DFT results

K2NaSbCl6 (R3), Ra substituting for K (site 2 of 2), 1 in 8
functional: r²SCAN0
calculated widest gap near the Fermi level: 3.709 eV
net spin moment of the cell: 1 μB
largest spin moment on one atom: 0.132 μB